DFT results

- PtNb₂S₄Se₂ (C2/m), ε_biax = +2.4% in the (010) plane: rVV10 density of states within about 0.2 eV of the Fermi level 0.190 states/eV per atom, energy relative to the unstrained cell 7.900 meV/atom, mean in-plane stress, positive in tension 2.370 GPa
- YGe₂ (I4₁/amd), ε_biax = +2% in the (001) plane: HSE06 volume 22 Å³ per atom